DFT results

We ran HSE06 ΔSCF on r²SCAN+rVV10 geometries on an Al atom (in C2H6AlO3; bonded to 2 C and O, and to 2 O of the surface) of the adsorbed product of the step O-AlMe2* + O3 → O-AlMe(CH2-OOOH)* (earlier: AlMe3 monomer binds at O-H and loses Me as CH4) on hydroxylated α-Al$_2$O$_3$(0001) surface with 15.3 bridging OH groups per nm² (adsorbed at a surface density of 0.73 × 10¹⁴ per cm²) (remark: its lab check passed, but had no case like this; the product may have lower forms) and found that its Al 2p3/2 core-level shift with respect to the substrate line is -0.20 eV.